r²SCAN run on Ti6Ir5Ga in C2/m (remark: metallic, and in good metals electrons carry most of the heat) finished: bulk/shear modulus ratio = 2.55, speed of sound (longitudinal) = 5.21 km s⁻¹, S-wave velocity VS = 2.64 km s⁻¹, average sound velocity = 2.96 km s⁻¹, θ_Debye = 358 K, κ_min = 0.96 W/m-K
r²SCAN run on Sr2In3Ge2 in C2/m finished: width of the photon-energy range with hyperbolic dispersion = 0.00 eV, ⟨ε2^inter⟩ (800–2500 nm) = 44